When a Zn atom (bonded to 4 O; 3.32 Å from the defect) at an O vacancy holding one H (charge +1; as H on metal; the missing O was bonded to 1 Ga and 2 Zn; nearest metals Zn at 2.1 Å, Ga at 2.2 Å, Zn at 2.5 Å, Zn at 3.3 Å and Ga at 3.8 Å) in amorphous InGaZnO4 with a low mass density of 5.53 g cm⁻³ is calculated with HSE06 on r2SCAN geometries (remark: such values missed their lab check; a learned potential made the glass; includes a lasting rearrangement of the glass), the quadrupole coupling C_Q of ⁶⁷Zn is 29.2 MHz.